Simulation summary

| Compound | Symmetry | System | Functional | Remark | Result | experiment |
|---|---|---|---|---|---|---|
| half-Heusler HfPtGe | - | (110) facet, 4.3 Å film | PBEsol | - | surface energy 2.0 J/m2 | - |
| Sr2HfTiO6 | I4/m | - | PBE | - | min. optical phonon freq. at Γ (imag. as negative) -39.84 cm⁻¹ | - |
| CsRbGeF6 | F-43m | (110) surface, 12.7 Å film | LDA | doubtful: it includes the strain energy of another functional's geometry | surface energy 0.2 J/m2 | - |
| wurtzite GaP | - | (11-20) facet, 3.8 Å film | PET-OMat-S+D3(BJ) (machine-learned potential) | - | surface energy 0.8 J/m2 | GaP (zinc-blende, F-43m): surface energy = 1.9 J/m² ((110) face) |